Si8C3Ge5 in Pm by DFT-r2SCAN → volume 17.2 Å3/atom
NiCo2RuSi4 in R-3m, -3.6% uniaxial strain along [11-20] by DFT-PBEsol → density of states N(E) averaged over approximately EF ± 0.2 eV 0.400 states/eV per atom
KLaSn2O6 in P4/mmm, -0.8% biaxial strain in the (100) plane by DFT-PBEsol → c-axis lattice parameter 8.110 Å, theoretical density 6.412 g/cm^3, average nearest-neighbour interatomic distance 2.175 Å, distance from lanthanum to the closest atom in its first coordination shell 2.668 Å, longest La bond length in the first coordination shell 2.858 Å, εzz (z normal to the (100) plane) 0.474 %
WNb in Pm-3m by DFT-PBE → density of states N(E) averaged over approximately EF ± 0.2 eV 0.587 states/eV per atom, ⟨vF⟩ 8.182 10⁵ m/s
PbSiGe2 in P3m1, +0.75% biaxial strain in the (0001) plane by DFT (LDA) (remark: doubtful: it includes the strain energy of another functional's geometry) → strain energy 6.914 meV atom⁻¹
ZrNbB4 in P6/mmm by DFT-r2SCAN → bulk modulus 268 GPa
Mn3LiCsO6 in C2 by HSEsol → total magnetic moment per atom 0.27 μB per atom
BaSrIrO4 in I4mm, -2% biaxial strain in the (001) plane by DFT-PBE → density of states N(E) averaged over approximately EF ± 0.2 eV 0.499 states/eV per atom